{"compound": "Si", "system": "complex formed by a H interstitial and an O interstitial, charge 0, spin 1/2, about Cs symmetry, nucleus: Si with 4 Si at 2.34 to 2.36 Å, 5.67 Å from the atom with the most spin", "method": "DFT-HSE06", "remark": "this charge is never the stable one; probably depends on the cell's size; the isotropic part lacks core polarization", "principal ²⁹Si hyperfine value (smallest in size) [MHz]": -22.9, "principal ²⁹Si hyperfine value (middle in size) [MHz]": -23.0, "principal ²⁹Si hyperfine value (largest in size) [MHz]": -24.3}